Computed values

* Mn2CoNiP2 (Pmn21), +4.5% (001) biaxial strain: DFT-PBEsol longest Co bond length in the first coordination shell 2.769 Å, (001) out-of-plane strain -2.937 %
* CoAl (Cm), +1% (010) biaxial strain: DFT-PBEsol longest Co bond length in the first coordination shell 2.896 Å, (010) out-of-plane strain -0.776 %
* Ru7Co (Pmmm), +2.4% (001) biaxial strain: DFT-PBE longest Co bond length in the first coordination shell 2.747 Å, (001) out-of-plane strain -1.247 %
* Co4HfZrSi4 (Cmmm): DFT-PBEsol longest Co bond length in the first coordination shell 2.218 Å
* NiCoB2 (P21/m), -1% axial strain in the [100] direction: DFT-PBEsol longest Co bond length in the first coordination shell 2.135 Å, mean ε_trans 0.334 %
* CoCuAl (Imma): DFT-PBEsol longest Co bond length in the first coordination shell 2.360 Å
* MnCoB2 (Pmn21), +0.5% uniaxial strain along [100]: DFT-PBEsol longest Co bond length in the first coordination shell 2.121 Å, mean ε_trans -0.163 %
* FeCoNi2 (Pmm2), -1% (001) biaxial strain: DFT-PBEsol longest Co bond length in the first coordination shell 2.471 Å, (001) out-of-plane strain 1.123 %
* Cs2CoSe2 (Ibam), +0.8% biaxial strain in the (100) plane: DFT-PBEsol (remark: not the ground state) longest Co bond length in the first coordination shell 2.404 Å, (100) out-of-plane strain -0.646 %
* Zr2CoCu (Pm), +0.75% axial strain in the [001] direction: DFT-PBEsol longest Co bond length in the first coordination shell 2.759 Å
* Mn3Co3Ga2N2 (Pmmm), -2% (100) biaxial strain: DFT-PBEsol longest Co bond length in the first coordination shell 1.822 Å, (100) out-of-plane strain 1.169 %
* Fe3CoNi2 (Pmmm), at p = 7.5 GPa: DFT-PBE longest Co bond length in the first coordination shell 2.505 Å, relative volume change -3.639 %
* WMoCo2Al4 (Pmm2): DFT-PBE (remark: not the ground state) longest Co bond length in the first coordination shell 2.943 Å
* CoNiCu2 (Pmm2), +1.5% axial strain in the [001] direction: DFT-PBE longest Co bond length in the first coordination shell 2.563 Å, mean ε_trans -0.437 %
* CoFe (Pmm2): DFT-PBEsol longest Co bond length in the first coordination shell 2.434 Å
* RhCo3 (Cmmm): DFT-PBE longest Co bond length in the first coordination shell 2.585 Å
* VCoSi (Pnma), -1.5% biaxial strain in the (001) plane: DFT-PBEsol longest Co bond length in the first coordination shell 2.254 Å, (001) out-of-plane strain 1.180 %
* Ru2CoCu (Pmmm), +1.5% (001) biaxial strain: DFT-PBEsol (remark: doubtful) longest Co bond length in the first coordination shell 2.603 Å, (001) out-of-plane strain -1.552 %
* WFeCo2P2 (Pmc21): DFT-PBE longest Co bond length in the first coordination shell 2.277 Å
* Mn3CoNi4 (Cmmm): DFT-PBE longest Co bond length in the first coordination shell 2.661 Å
* CoPdSi2 (P21), +2.4% axial strain in the [100] direction: DFT-PBEsol longest Co bond length in the first coordination shell 2.895 Å, mean ε_trans -0.886 %
* CoNi3Ge2Si2 (Pm), +3% axial strain in the [010] direction: DFT-PBEsol longest Co bond length in the first coordination shell 2.835 Å, mean ε_trans -1.335 %
* Co3NiSi4 (P21), +4.5% (100) biaxial strain: DFT-PBE longest Co bond length in the first coordination shell 2.876 Å, (100) out-of-plane strain -3.232 %
* IrCoCu2Al4 (Cmm2), +0.75% axial strain in the [010] direction: DFT-PBE longest Co bond length in the first coordination shell 3.115 Å, mean ε_trans -0.166 %
* Fe3CoB4 (Pm), +1.5% axial strain in the [010] direction: DFT-PBE longest Co bond length in the first coordination shell 2.140 Å, mean ε_trans -0.552 %
* Hf2CoNi2Si4 (Imm2), at p = 2.5 GPa: DFT-PBE longest Co bond length in the first coordination shell 2.605 Å, relative volume change -2.000 %
* Fe4Co (Fmmm): DFT-PBE longest Co bond length in the first coordination shell 2.460 Å
* CoPd3GeSi3 (Pm), at p = 2 GPa: DFT-PBE longest Co bond length in the first coordination shell 2.466 Å, relative volume change -1.266 %
* Ti2CoNiSi2 (Amm2), -3% (010) biaxial strain: DFT-PBEsol longest Co bond length in the first coordination shell 2.897 Å, (010) out-of-plane strain 2.668 %
* CoAl5 (P2/m), +2% (001) biaxial strain: DFT-PBE longest Co bond length in the first coordination shell 2.895 Å, (001) out-of-plane strain -1.598 %
* IrCo2 (Immm): DFT-PBE longest Co bond length in the first coordination shell 2.626 Å
* Co2AgCu2 (C2/m), -1% axial strain in the [001] direction: DFT-PBEsol longest Co bond length in the first coordination shell 2.825 Å, mean ε_trans 0.428 %